{"compound": "hydroxylated α-cristobalite SiO₂(101) (single silanols, 4.9 OH/nm²)", "system": "band of the O-H stretch of weakly hydrogen-bonded OH bonded to Si (the higher in wavenumber of 2 such; 2 modes per cell) at the reacting site before the step O-SiMe3* + SiCl4 → O-SiCl3* + SiMe3Cl (earlier: SiMe3(NMe2) binds at O-H and loses NMe2 as HNMe2), supercell cross-section 1.6 nm²", "method": "rev-vdW-DF2", "remark": "not checked against measurements", "per-cell infrared absorption intensity for light polarized normal to the surface [km/mol]": 1.4}
{"compound": "(0001)-oriented β-Si₃N₄ with 6.0 NH₂ and 6.0 NH surface species per nm²", "system": "band of the wag of NH2 bonded to Hf and Si (the 4th highest in wavenumber of 4 such; one mode per cell) at the reacting site after the step N-H* + HfBr4 → N-HfBr3* + HBr, supercell cross-section 1.5 nm²", "method": "PBEsol", "remark": "not checked against measurements; the product may have lower forms; less sure, as it couples to atoms that were held; rough, from few k-points", "absolute IR intensity A per cell (E ∥ surface, both directions summed) [km/mol]": 110}
{"compound": "otherwise hydrogen-terminated Si(110) surface", "system": "band of the Si-H stretch of SiH bonded to three Si (4 modes per cell) beside the reacting site before the step SiCl4(g) → SiCl3* + Cl* (at two bonded surface atoms (bare Si and bare Si)), supercell cross-section 1.3 nm²", "method": "PBEsol", "remark": "not checked against measurements; rough, from few k-points", "absolute IR intensity A per cell (E ∥ surface, both directions summed) [km/mol]": 260}
{"compound": "hydroxylated monoclinic HfO₂(1̄11) slab carrying 2.3 bridging and 2.3 terminal OH groups per square nanometer", "system": "band of the antisymmetric Si-Cl stretch of Cl bonded to Si (2 modes per cell) at the reacting site after the step O-H* + Si2Cl6 → O-Si(SiCl3)Cl2* + HCl (SiCl3 = trichlorosilyl), supercell cross-section 1.3 nm²", "method": "r2SCAN+rVV10", "remark": "not checked against measurements; the product may have lower forms", "per-cell infrared absorption intensity for light polarized normal to the surface [km/mol]": 52}
{"compound": "bare Ru(0001) surface", "system": "band of the bend of OH bonded to three Ru (mixed with the antisymmetric Ru-O stretch of OH bonded to three Ru; 2 modes per cell) at the reacting site after the step H2O → OH* + H* (H2O dissociates at a bond to H), supercell cross-section 1.0 nm²", "method": "PBEsol", "remark": "not checked against measurements; the product may have lower forms", "per-cell infrared absorption intensity for light polarized normal to the surface [km/mol]": 0.0}
{"compound": "amorphous InGaZnO4 with 6.9 OH per nm²", "system": "band of the O-Zn stretch of Zn bonded to two O (mixed with the In-O stretch of O bonded to Ga, In and Zn; one mode per cell) at the reacting site after the step O-H* + O-ZnEt* → (O)2Zn* + C2H6 (earlier: ZnEt2 binds at O-H and loses Et as C2H6), 1.2 nm² cell", "method": "PBEsol", "remark": "not checked against measurements; one small patch, and a learned potential made the glass; the product may have lower forms", "per-cell infrared absorption intensity for light polarized normal to the surface [km/mol]": 25}
{"compound": "TiN(111) with a full next-N-site layer of O, one in three of them bearing H", "system": "band of the antisymmetric C-H stretch of CH3 bonded to Si (6 modes per cell) at the reacting site after the step O-H* + SiMe3(NMe2) → O-SiMe3* + HNMe2, supercell cross-section 0.9 nm²", "method": "r2SCAN+rVV10", "remark": "not checked against measurements; an idealized termination; the product may have lower forms", "per-cell infrared absorption intensity for light polarized normal to the surface [km/mol]": 6.0}
{"compound": "bare Mo(110) surface", "system": "band of the up-and-down vibration of H bonded to three Mo (mixed with the in-plane vibration of H bonded to three Mo; one mode per cell) at the reacting site after the step OMe* → H2C=O* + H* (earlier: OMe is adsorbed alone), supercell cross-section 1.1 nm²", "method": "rev-vdW-DF2", "remark": "not checked against measurements; the product may have lower forms", "per-cell infrared absorption intensity for light polarized normal to the surface [km/mol]": 0.4}